Simulation summary

[r2SCAN+rVV10] K2Mg2AsP [P4/nmm, no. 129]: magnetization M = 0.00 μ_B/atom
[r²SCAN] RbTa(BO3)2 [R-3m, no. 166]: theoretical density = 4.85 g cm⁻³, crystal binding energy relative to isolated atoms = 6.58 eV atom⁻¹
[r2SCAN+rVV10] KNaCu2O4 [P21/m, no. 11]: magnetization M = 0.00 μ_B/atom
[HSE06] PbHgO2 [R-3m, no. 166]: calculated Eg = 2.02 eV
[r²SCAN] LiPt2Al [I4/mmm, no. 139]: volume = 13.3 Å³ per atom
[PBE] Na2PtS3 [C2/m]: theoretical density = 4.73 g cm⁻³, E_hull (compound itself excluded from the hull) = 11 meV per atom, crystal binding energy relative to isolated atoms = 3.55 eV atom⁻¹
[r²SCAN] RbSc(SeO4)2 [P-3]: volume = 16.5 Å³ per atom
[DFT (HSE06)] CoFeAlO4 [Imma], start: HSE06: Eg (HSE06 starting point for G₀W₀) = 2.26 eV
[r2SCAN+U] NaTiF4 [P21/c, no. 14]: largest site-resolved magnetic moment = 0.69 μB, μ_0M_s = 0.00 T, energy of the lowest non-ferromagnetic order relative to the ferromagnetic state = -6 meV per magnetic atom
[r²SCAN] FeV2O6 [P42/mnm, no. 136]: largest site-resolved magnetic moment = 3.76 μB, μ_0M_s = 0.53 T, absolute spin polarisation at the Fermi level = 100 %, energy of the lowest non-ferromagnetic order relative to the ferromagnetic state = -32.7 meV per magnetic atom
[r²SCAN] Ti3RuH8 [Pm-3m, no. 221]: ΔEf = -0.39 eV atom⁻¹
[r²SCAN] Na2W2O7 (disodium ditungstate) [Cmc21, no. 36]: magnetization M = 0.00 μ_B/atom
[r2SCAN+rVV10] LiInP2Se6 [P-31c, no. 163]: theoretical density = 4.55 g cm⁻³, E_hull (compound itself excluded from the hull) = -30 meV per atom, crystal binding energy relative to isolated atoms = 3.29 eV atom⁻¹
[PBE] Rh3Ge [Pm-3m, no. 221]: theoretical density = 11.15 g cm⁻³, E_hull (compound itself excluded from the hull) = 137 meV per atom, crystal binding energy relative to isolated atoms = 5.43 eV atom⁻¹, total density of states (TDOS) at EF = 1.39 per eV per atom
[r²SCAN] ScNi2B2 [C2/c, no. 15]: volume = 11.0 Å³ per atom
[rev-vdW-DF2] TeSe2 [P-3m1]: volume = 26.9 Å³ per atom
[PBE] spinel manganese(II) chromite: magnetization M = 0.00 μ_B/atom; vs measured: saturation moment per atom = 0.166 μB (spinel)
[HSEsol] RbLiHgCl4 [I-4, no. 82]: calculated minimum vertical gap between the valence and conduction bands = 4.12 eV, theoretical density = 3.48 g cm⁻³
[r²SCAN] perovskite LaPdO3: theoretical density = 7.49 g cm⁻³, E_hull (compound itself excluded from the hull) = 41 meV per atom, crystal binding energy relative to isolated atoms = 5.46 eV atom⁻¹, total density of states (TDOS) at EF = 0.35 per eV per atom
[r²SCAN] EuNbO2N [Pmc21]: volume = 13.1 Å³ per atom
[r2SCAN+rVV10] SbBr2Cl [Pnma, no. 62]: ΔEf = -0.81 eV atom⁻¹
[r2SCAN+U] monoclinic brownmillerite KBiFe2O5: volume = 15.1 Å³ per atom
[HSE06] CrV2I6 [C2/m, no. 12]: calculated minimum vertical gap between the valence and conduction bands = 2.06 eV
[PBE] B2 YRh [Pm-3m]: modulus of rigidity (G) = 35 GPa, Young's modulus E = 95 GPa
[r²SCAN] RbNbB2O6 [Pmn21, no. 31]: magnetization M = 0.00 μ_B/atom
[PBE] rock-salt strontia: magnetization M = 0.00 μ_B/atom
[PBEsol against the same mixture] γ-molybdenum monocarbide [P-6m2, no. 187], compare: mixture: PBEsol energy relative to the mixture of competing phases = -68 meV per atom
[r²SCAN] thortveitite-type magnesium diarsenate: theoretical density = 3.97 g cm⁻³, E_hull (compound itself excluded from the hull) = -3 meV per atom, crystal binding energy relative to isolated atoms = 4.69 eV atom⁻¹; vs measured: density = 4.004 g/cm³ (thortveitite type, X-ray density)
[PBE] Sc2B3C7 [Pm, no. 6]: calculated Eg = 0.00 eV
[r²SCAN] Li2MgZnAs2 [I-42d, no. 122]: magnetization M = 0.00 μ_B/atom
[r2SCAN+rVV10] TlAl2AsO6 [P-3, no. 147]: ΔEf = -2.22 eV atom⁻¹
[r2SCAN0] BOF [I41]: volume = 14.6 Å³ per atom